SiSe2 (P6322) | r2SCAN+D3(BJ)-ATM | calculated band gap Eg 0.60 eV; vs measured: SiSe2 (phase not stated): band gap = 2.4 eV
In₂Al₂AsSb₃ (Pmm2, No. 25) | r2SCAN+SOC (remark: doubtful: it includes the strain energy of another functional's geometry) | E_form -0.29 eV/atom
Cd₂HgMgSe₄ (Pmm2, No. 25), on the lattice of Cd2HgMgS4 | r2SCAN+D3(BJ)+SOC | calculated band gap Eg 1.23 eV
Tl₂Ga₃P₃S₃ (Pm, No. 6) | optB88-vdW | calculated band gap Eg 0.24 eV